1. interstitial hydrogen near the interface of SiO2 with Si0.75Ge0.25(001) pseudomorphically strained to Si, 2.0 Å deep in the amorphous SiO2 measured from interface #2, number of bonds: 1 to O for charge +1 e, 1 to H for charge -1 e: HISS (remark: one site in one model; a metastable level in HSE06; the defect moves or rebonds away from this site; the same calculation in HSE06 missed its lab check) energy of the +1/0 transition level relative to the valence-band edge of Si0.75Ge0.25 0.80 eV